Simulation summary

AM05 predicts that YLuW₂N₆ [C2/c] (remark: doubtful: it includes the strain energy of another functional's geometry) has a formation energy referenced to the C2/c phases of YWN₃ and LuWN₃ of 9.783 meV per atom.